Task: estimate the r²SCAN result for Sn3Ge4C in P3m1 (+2% uniaxial strain along [0001]).
Answer: mean lateral strain ε_lat -0.316 %